Calculated properties

We ran transition-state theory on optB88-vdW//r²SCAN+rVV10 on H2O adsorbed on a full inhibitor layer of acetylacetone (enol) (bound by Hacac → C5H7O2* + ½ H2; 3.4 per nm²) on TiN (100), bare (in-plane cell area 1.78 nm², pressure of the gas 10 Pa) (remark: r2SCAN+rVV10 missed its lab check on layers' densities and losses) and found that its lg θ$_{eq}$ for molecular adsorption at 250 °C, with no reactions considered is -3.0.
We ran transition-state theory on r²SCAN+rVV10 on bis(acetylacetonato)dicarbonylruthenium adsorbed on a full inhibitor layer of (dimethylamino)trimethylsilane (bound by SiMe3(NMe2) + H* → SiC3H9* + C2H7N; 2.8 per nm²) on a-SiO$_2$ slab with 4.1 surface OH per nm² (in-plane cell area 1.45 nm², pressure of the gas 10 Pa) (remark: not checked against measurements; one patch of a glass that a learned potential made; the slab has a lower form; with estimated vibrations) and found that its lg θ$_{eq}$ for molecular adsorption at 250 °C, with no reactions considered is -7.9.
When bis(cyclopentadienyl)dimethylhafnium adsorbed on a full inhibitor layer of butylphosphonic acid (bound by BuPO3H2 → PC4H10O3* + ½ H2; 5.4 per nm²) on W(110) (clean surface) (in-plane cell area 1.48 nm², pressure of the gas 10 Pa) is calculated with transition-state theory on rev-vdW-DF2//r²SCAN+rVV10 (remark: not checked against measurements; with estimated vibrations), the lg θ$_{eq}$ for molecular adsorption at 250 °C, with no reactions considered is -9.7.
When HfCl4 adsorbed on a full inhibitor layer of (dimethylamino)trimethylsilane (bound by SiMe3(NMe2) + H* → SiC3H9* + C2H7N; 3.4 per nm²), less one molecule per cell, on a-TiO$_2$ slab with 4.1 surface OH per nm² (in-plane cell area 1.46 nm², pressure of the gas 10 Pa) is calculated with transition-state theory on optB88-vdW//r²SCAN+rVV10 (remark: not checked against measurements; one patch of a glass that a learned potential made; with estimated vibrations), the lg θ$_{eq}$ for molecular adsorption at 250 °C, with no reactions considered is 0.0.
When MoOCl4 adsorbed on a full inhibitor layer of aniline (bound by aniline + OH* → C6H6N* + H2O; 4.5 per nm²), less one molecule per cell, on a-Al$_2$O$_3$ slab with 7.2 surface OH per nm² (in-plane cell area 1.11 nm², pressure of the gas 10 Pa) is calculated with transition-state theory on r²SCAN+rVV10 (remark: not checked against measurements; one patch of a glass that a learned potential made; the slab has a lower form; with estimated vibrations), the lg θ$_{eq}$ for molecular adsorption at 400 °C, with no reactions considered is -4.4.
We ran transition-state theory on ωB97M-V//r²SCAN+rVV10 on H2O adsorbed on a full inhibitor layer of chlorotrimethylsilane (bound by SiMe3Cl + H* → SiC3H9* + HCl; 2.5 per nm²) on a-HfO$_2$ slab with 6.7 surface OH per nm² (in-plane cell area 1.19 nm², pressure of the gas 10 Pa) (remark: r2SCAN+rVV10 missed its lab check on layers' densities and losses; one patch of a glass that a learned potential made) and found that its lg θ$_{eq}$ for molecular adsorption at 250 °C, with no reactions considered is -3.0.
We ran transition-state theory on rev-vdW-DF2//r²SCAN+rVV10 on GeCl4 adsorbed on Si(100)-(2×1) with H-Si-Si-H surface dimers (one H per dimer atom) (in-plane cell area 1.18 nm², pressure of the gas 10 Pa) (remark: not checked against measurements) and found that its lg θ$_{eq}$ for molecular adsorption at 250 °C, with no reactions considered is -9.6.
We ran transition-state theory on HSE06-D3(BJ)//r²SCAN+rVV10 on MoOF4 adsorbed on a full inhibitor layer of acetylacetone (enol) (bound by Hacac + NH2* → C5H7O2* + NH3; 3.4 per nm²), less one molecule per cell, on amorphous Si$_3$N$_4$, surface groups: 4.3 NH$_2$/nm² + 4.3 NH/nm² (in-plane cell area 1.16 nm², pressure of the gas 10 Pa) (remark: not checked against measurements; one patch of a glass that a learned potential made; the slab has a lower form; with estimated vibrations) and found that its lg θ$_{eq}$ for molecular adsorption at 400 °C, with no reactions considered is -5.0.